crystal, space group, functional, total magnetic moment per atom [μB/atom]
PdFeW₂, Pmm2, r²SCAN, 0.00